* Pt (100) [Fm-3m]/CsPbBr3 (010) [Pnma], fit 2: r²SCAN+rVV10 d_min (film–substrate) 2.48 Å, interface dipole Δ 0.361 eV